First-principles data

Crystal & Space group & Method & Remark & ΔE_f [eV/atom] & experiment \\
\hline
monoclinic ordered Hf0.8Zr0.2Se2 & C2/m, #12 & rev-vdW-DF2 & - & -1.4 & - \\
orthorhombic ordered Cd0.25Mg0.5Hg0.25S0.75Se0.25 & Amm2, #38 & r²SCAN & - & -1.0 & - \\
monoclinic ordered Hf0.6Zr0.2Ti0.2Se2 & Cm, #8 & rVV10 & - & -1.2 & - \\
monoclinic Br2ICl & C2/m, #12 & vdW-DF & - & -0.4 & - \\
tetragonal Mn3CuIn4 & I4/mmm, #139 & PBEsol & not the ground state & 0.2 & - \\
orthorhombic CaAuAl2 & Cmcm, #63 & r²SCAN & - & -0.6 & - \\
hexagonal BaCdOS & P63mc, #186 & PBEsol & - & -1.7 & - \\
tetragonal SrMgZnGa2 & I-4m2, #119 & HSE06 & doubtful: it includes the strain energy of another functional's geometry & -0.4 & - \\
Zr5GaSn2 & I4/mcm & SevenNet-l3i5 (machine-learned potential) & - & -0.6 & - \\
Ta4Mn6NiAu & P-3m1 & PBEsol & - & -0.2 & - \\
cubic PbF3 & Fm-3m, #225 & PBEsol & - & -2.1 & - \\
orthorhombic ordered ZnSe0.125Te0.875 & Pmm2, #25 & WC & doubtful: it includes the strain energy of another functional's geometry & -0.4 & - \\
MgLa2PtO6 & P21/c & LDA & doubtful: it includes the strain energy of another functional's geometry & -2.9 & - \\
monoclinic Ti3VZnAlC2 & Cm, #8 & r²SCAN & - & -0.7 & - \\
tetragonal Hf2CrRh & P4/mmm, #123 & r²SCAN & - & -0.4 & - \\
rhombohedral IrCo2NiGa4 & R-3m, #166 & r²SCAN+rVV10 & doubtful: it includes the strain energy of another functional's geometry & -0.3 & - \\
orthorhombic La2Ni2Zn & Immm, #71 & MS1 & doubtful: it includes the strain energy of another functional's geometry & -0.3 & - \\
L12 UAl3 & - & PET-OMat-S (machine-learned potential) & not the ground state & -0.1 & formation enthalpy -105.5 kJ/mol (cubic, 298 K) \\
rhombohedral Sr8SnPbO12 & R-3, #148 & MS2 & - & -2.6 & - \\
orthorhombic Pd4Au3 & Immm, #71 & r²SCAN+D3(BJ)-ATM & doubtful: it includes the strain energy of another functional's geometry & -0.1 & - \\
trigonal ordered GeGaBiSe0.75S0.25 & P3m1, #156 & rev-vdW-DF2 & - & -0.2 & - \\
tetragonal K2CdGeSe4 & I-42m, #121 & HSE06 & - & -0.9 & - \\
Sc4Zn & I4/mmm & PBEsol & - & -0.1 & - \\
MgYPd4Sn2 & R-3m & SG4 & doubtful: it includes the strain energy of another functional's geometry & -0.8 & - \\
ZrSc2Pt3Zn3 & Amm2 & r²SCAN+D3(BJ)-ATM & - & -1.0 & - \\
orthorhombic YTiPd6 & Pmm2, #25 & MS-PBEl & doubtful: it includes the strain energy of another functional's geometry & -0.7 & - \\
orthorhombic Ga2Al5N7 & Imm2, #44 & optB86b-vdW & doubtful: it includes the strain energy of another functional's geometry & -1.3 & - \\
VW8 & I4/mmm & SOGGA & doubtful: it includes the strain energy of another functional's geometry & 0.0 & - \\
tetragonal MgAg2SiS4 & I-42m, #121 & r²SCAN & - & -0.8 & - \\
monoclinic Fe2Zr3Si4 & C2/m, #12 & LDA & doubtful: it includes the strain energy of another functional's geometry & -0.9 & - \\
HfAg & P4/nmm & PBEsol & - & -0.1 & - \\
Fe2PtNi5 & R3m & BEEF-vdW & doubtful: it includes the strain energy of another functional's geometry & 0.0 & - \\